Simulation summary

According to CCSD(T)//ωB97X-D3(BJ), gaseous ZnH(NEt2) (name: (diethylamido)hydridozinc) (remark: not checked against measurements; the ion is at best metastable) has an adiabatic electron affinity of -0.38 eV and an anion vertical detachment energy of 0.68 eV.
According to r²SCAN-D4//ωB97X-D3(BJ), gaseous MoF2 (name: molybdenum difluoride) (remark: not checked against measurements; a ground state's spin is unsure) has an adiabatic electron affinity of 1.34 eV and an anion vertical detachment energy of 2.00 eV.
According to r²SCAN-D4//ωB97X-D3(BJ), gaseous MnCpF (name: (cyclopentadienyl)fluoromanganese) (remark: not checked against measurements; a ground state's spin is unsure; the ion may have a lower form) has an adiabatic electron affinity of 0.33 eV and an anion vertical detachment energy of 1.45 eV.
According to CCSD(T)//ωB97X-D3(BJ), gaseous BMe(NH2) (name: amido(methyl)boron) (remark: not checked against measurements; more diffuse functions might bind the anion more) has an adiabatic electron affinity of 0.12 eV and an anion vertical detachment energy of 0.28 eV.
At the ωB97M-V//ωB97X-D3(BJ) level, gaseous ZnMe(PH3) (name: methyl(phosphine)zinc) (remark: not checked against measurements) shows an adiabatic electron affinity (the anion is in loosely held pieces) of 0.90 eV.
According to PBE0-D3(BJ)//ωB97X-D3(BJ), gaseous ZrF4(PMe3) (name: tetrafluoro(trimethylphosphine)zirconium) (remark: not checked against measurements; the ion is at best metastable; a dipole-bound anion wouldn't show in this basis) has an adiabatic electron affinity of -0.03 eV.
According to ωB97M-V//ωB97X-D3(BJ), gaseous MoH(CO)3 (name: tricarbonylhydridomolybdenum) (remark: not checked against measurements; unsure, as CCSD(T) disagrees) has an adiabatic electron affinity of 2.77 eV.
At the r²SCAN-D4//ωB97X-D3(BJ) level, gaseous AlMe2(NH2) (name: amidodimethylaluminium) (remark: not checked against measurements; more diffuse functions might bind the anion more; the ion is at best metastable) shows an adiabatic electron affinity of -0.18 eV and an anion vertical detachment energy of 0.35 eV.
According to B2GP-PLYP-D3(BJ)//ωB97X-D3(BJ), gaseous W(C2H4)(CO)5 (name: pentacarbonyl(ethylene)tungsten) (remark: not checked against measurements; the ion is at best metastable) has an adiabatic electron affinity of 0.26 eV and an anion vertical detachment energy of 0.83 eV.
At the PBE0-D3(BJ)//ωB97X-D3(BJ) level, gaseous Se(NMe2)2 (name: bis(dimethylamido)selenium) (remark: not checked against measurements; the ion is at best metastable) shows an adiabatic electron affinity of 0.06 eV and an anion vertical detachment energy of 1.46 eV.
According to B2GP-PLYP-D3(BJ)//ωB97X-D3(BJ), gaseous Nb(NH2)4 (name: tetraamidoniobium) (remark: not checked against measurements; a ground state's spin is unsure; the ion is at best metastable) has an adiabatic electron affinity of -0.42 eV and an anion vertical detachment energy of 0.62 eV.
At the B2GP-PLYP-D3(BJ)//ωB97X-D3(BJ) level, gaseous AlCl3(NHMe2) (name: trichloro(dimethylamine)aluminium) (remark: not checked against measurements; the ion is at best metastable; a dipole-bound anion wouldn't show in this basis) shows an adiabatic electron affinity of -0.40 eV.
According to ωB97M-V//ωB97X-D3(BJ), gaseous AlCl(OCH2CF3) (name: chloro(2,2,2-trifluoroethoxo)aluminium) (remark: not checked against measurements) has an adiabatic electron affinity of 2.45 eV.
According to CCSD(T)//ωB97X-D3(BJ), gaseous SiH(NMe2) (name: (dimethylamido)hydridosilicon) (remark: not checked against measurements; more diffuse functions might bind the anion more; the ion is at best metastable) has an adiabatic electron affinity of 0.06 eV and an anion vertical detachment energy of 0.21 eV.
At the PBE0-D3(BJ)//ωB97X-D3(BJ) level, gaseous Ru(iPrCp) (name: (isopropylcyclopentadienyl)ruthenium) (remark: not checked against measurements; a ground state's spin is unsure) shows an adiabatic electron affinity of 0.54 eV and an anion vertical detachment energy of 0.51 eV.
According to ωB97M-V//ωB97X-D3(BJ), gaseous MnOF2 (name: difluorooxomanganese) (remark: not checked against measurements) has an adiabatic electron affinity of 3.10 eV.
According to B2GP-PLYP-D3(BJ)//ωB97X-D3(BJ), gaseous AlMe(acac) (name: (acetylacetonato)(methyl)aluminium) (remark: not checked against measurements; a ground state's spin is unsure) has an adiabatic electron affinity of 0.69 eV and an anion vertical detachment energy of 0.99 eV.
According to PBE0-D3(BJ)//ωB97X-D3(BJ), gaseous C2H5Cl (name: chloroethane) (remark: not checked against measurements) has an adiabatic electron affinity (the anion is in loosely held pieces) of 0.19 eV.
According to CCSD(T)//ωB97X-D3(BJ), gaseous BMeBr2 (name: dibromo(methyl)borane) (remark: not checked against measurements) has an adiabatic electron affinity of 0.40 eV and an anion vertical detachment energy of 1.42 eV.
At the ωB97M-V//ωB97X-D3(BJ) level, gaseous InMe(CH2tBu) (name: methyl(neopentyl)indium) (remark: not checked against measurements) shows an adiabatic electron affinity of 1.33 eV.
At the CCSD(T)//ωB97X-D3(BJ) level, gaseous GeMe2F2 (name: difluorodimethylgermane) (remark: not checked against measurements; the ion is at best metastable; a dipole-bound anion wouldn't show in this basis) shows an adiabatic electron affinity of -0.35 eV.
According to r²SCAN-D4//ωB97X-D3(BJ), gaseous ReF4 (name: rhenium tetrafluoride) (remark: not checked against measurements; a ground state's spin is unsure) has an adiabatic electron affinity of 2.85 eV and an anion vertical detachment energy of 2.98 eV.
At the CCSD(T)//ωB97X-D3(BJ) level, gaseous NiI (name: nickel monoiodide) (remark: not checked against measurements; a ground state's spin is unsure) shows an adiabatic electron affinity of 1.36 eV.
At the PBE0-D3(BJ)//ωB97X-D3(BJ) level, gaseous SiF3(OEt) (name: ethoxytrifluorosilane) (remark: not checked against measurements; the ion is at best metastable; a dipole-bound anion wouldn't show in this basis) shows an adiabatic electron affinity of -0.62 eV.
According to PBE0-D3(BJ)//ωB97X-D3(BJ), gaseous AlH (name: aluminium monohydride) (remark: not checked against measurements; more diffuse functions might bind the anion more) has an adiabatic electron affinity of 0.33 eV and an anion vertical detachment energy of 0.32 eV.
According to r²SCAN-D4//ωB97X-D3(BJ), gaseous Ni(OAc) (name: (acetato)nickel) (remark: not checked against measurements; a ground state's spin is unsure) has an adiabatic electron affinity of 0.93 eV and an anion vertical detachment energy of 1.52 eV.
At the ωB97M-V//ωB97X-D3(BJ) level, gaseous Si(CH2SiMe3)Cl2 (name: dichloro(trimethylsilylmethyl)silicon) (remark: not checked against measurements) shows an adiabatic electron affinity of 2.33 eV.
At the CCSD(T)//ωB97X-D3(BJ) level, gaseous BH(NEt2) (name: (diethylamido)hydridoboron) (remark: not checked against measurements; the ion is at best metastable) shows an adiabatic electron affinity of -0.01 eV and an anion vertical detachment energy of 0.22 eV.
According to PBE0-D3(BJ)//ωB97X-D3(BJ), gaseous Ni(CO)3(PMe3) (name: tricarbonyl(trimethylphosphine)nickel) (remark: not checked against measurements; the double hybrid and the other functionals disagree; the ion is at best metastable; a dipole-bound anion wouldn't show in this basis) has an adiabatic electron affinity of -0.31 eV.
According to ωB97M-V//ωB97X-D3(BJ), gaseous SnCl3(NH3) (name: amminetrichlorotin) (remark: not checked against measurements) has an adiabatic electron affinity (the anion is in loosely held pieces) of 3.61 eV.
According to ωB97M-V//ωB97X-D3(BJ), gaseous COCl2 (name: carbonyl chloride) (remark: not checked against measurements) has an adiabatic electron affinity of 1.20 eV and an anion vertical detachment energy of 3.57 eV.
According to B2GP-PLYP-D3(BJ)//ωB97X-D3(BJ), gaseous NEtMe (name: ethylmethylaminyl radical) has an adiabatic electron affinity of 0.57 eV.